Simulation summary

BaSe2Mo2O11 (space group Cmc21), +2.25% biaxial strain in the (010) plane by r²SCAN => electron effective mass 2.29 mₑ
C5H5BrIN (space group P21/m, No. 11) by r2SCAN+D3(BJ) (remark: doubtful) => electron effective mass 2.93 mₑ
C12H8N2O4 (space group P-1), at 4 GPa by r2SCAN+D4 (remark: doubtful) => electron effective mass 0.87 mₑ
NaSrHgBi (space group F-43m, No. 216), ε_biax = -4.5% in the (001) plane, all other strains zero by GLLB-SC => electron effective mass 0.22 mₑ
AlTiTaO6 (space group P42nm, No. 102) by r²SCAN => electron effective mass 1.43 mₑ
C18H14O2Se2 (space group P-1, No. 2) by r2SCAN+D4 (remark: doubtful) => electron effective mass 1.19 mₑ
KCaClBr2 (space group Cmcm, No. 63) by GGA-PBEsol => electron effective mass 0.75 mₑ
C6Cl2N2S4 (space group P21/c, No. 14), at p = 6 GPa by r2SCAN+D4 => electron effective mass 0.87 mₑ
Cs4Li3AgTi2Te8 (space group C2, No. 5) by r²SCAN => electron effective mass 2.04 mₑ
Ba3ZrTi2O9 (space group Amm2, No. 38), under biaxial strain of -0.5% in the (001) plane by LAK => electron effective mass 0.73 mₑ
C18H16N2O4 (space group P-1), at 1.5 GPa by rVV10 (remark: doubtful) => electron effective mass 2.62 mₑ
Au2N2C2SO (space group Pm, No. 6) by HSE06+D3(BJ) => electron effective mass 0.84 mₑ
CsGaSe2 (space group C2/c) by r²SCAN (remark: doubtful: two programs disagree under PBEsol) => electron effective mass 0.69 mₑ
pyrochlore Bi2Sn2O7 (space group Fd-3m, No. 227), ε_biax = +2% in the (110) plane, all other strains zero by r²SCAN => electron effective mass 0.40 mₑ
Nb2O5 (space group C2/m, No. 12) by GGA-PBEsol (remark: doubtful: a label or description may not fit the structure that was computed) => electron effective mass 0.71 mₑ; vs measured: Nb2O5 (phase not stated): electron mass 3 m_e (density-of-states)
Pb2HgS2Cl2 (space group C2/m, No. 12), under biaxial strain of +3% in the (001) plane by r²SCAN (remark: doubtful: it relaxed to a cell whose proportions differ from the given one's by over 8%) => electron effective mass 0.54 mₑ
Ca3SbBrCl2 (space group P4/mmm, No. 123) by GGA-PBEsol => electron effective mass 0.38 mₑ
C2H9N4O4P (space group Cc, No. 9) by r2SCAN+D4 (remark: doubtful) => electron effective mass 3.36 mₑ
COS (space group R3m, No. 160), under biaxial strain of -1% in the (10-10) plane by rVV10 (remark: doubtful) => electron effective mass 1.38 mₑ
Cs3MoO3Br3 (space group R3, No. 146) by AM05 => electron effective mass 3.33 mₑ
C10H8N2O2Te (space group P-1, No. 2) by HSE06+D3(BJ) => electron effective mass 4.23 mₑ
ordered AlP0.625As0.375 (space group Amm2, No. 38) by HSE => electron effective mass 0.31 mₑ
β-acetonitrile (C2H3N) (space group Cmc21), at 3 GPa by r2SCAN+D4 => electron effective mass 0.98 mₑ
SrO (space group Pm-3m) by WC => electron effective mass 0.50 mₑ; vs measured: SrO (Fm-3m): electron mass 0.77 m_e (polaron, Hall mobility)